Simulation summary

TASK predicts that Ba₂Zn₂GeSn [No. 187] (+1.5% uniaxial deformation along [0001]) has a N(E) within ~0.2 eV of EF of 0.171 states/eV per atom.

PBEsol gives Sc₄Pt₃Zn [No. 123] ((001) plane strained biaxially by +0.8%) a N(E) within ~0.2 eV of EF of 0.571 states/eV per atom and a mean in-plane stress σ∥ (positive = tensile) of 1.350 GPa.

MS-B86bl gives CaCuOTe [No. 129] (remark: doubtful) a N(E) within ~0.2 eV of EF of 0.768 states/eV per atom.

r²SCAN gives WTa [Cmme] a N(E) within ~0.2 eV of EF of 0.675 states/eV per atom and a mean Fermi velocity ⟨vF⟩ of 5.889 10⁵ m/s.

HSE12s+SOC gives SrAg₄Ge₃ [No. 123] a N(E) within ~0.2 eV of EF of 0.314 states/eV per atom.

PBEsol predicts that Ru₇Ni [No. 10] (using the Fe₇Ni cell parameters) has a N(E) within ~0.2 eV of EF of 1.119 states/eV per atom.

LDA predicts that 3R-TaSe₂ (pressure: 8 GPa) has a N(E) within ~0.2 eV of EF of 0.738 states/eV per atom and a mean Fermi velocity ⟨vF⟩ of 3.073 10⁵ m/s.

SCAN gives Ti₄RuAu [No. 123] a N(E) within ~0.2 eV of EF of 0.614 states/eV per atom.

HSE06 gives LaZr [Pm-3m] (on the lattice of LaIn) a N(E) within ~0.2 eV of EF of 1.083 states/eV per atom and a mean Fermi velocity ⟨vF⟩ of 3.302 10⁵ m/s.

HSE06 predicts that Mo₅Co₃Ni₂ [No. 8] (pressure: 10 GPa) has a N(E) within ~0.2 eV of EF of 0.647 states/eV per atom.

r2SCAN+D3(BJ) predicts that Sr₄CuAg₃Zn₂ [No. 8] ((001) plane strained biaxially by +2%) has a N(E) within ~0.2 eV of EF of 0.482 states/eV per atom.

SCAN predicts that VWGe₄ [No. 12] ((100) plane strained biaxially by -1.6%) has a N(E) within ~0.2 eV of EF of 0.357 states/eV per atom.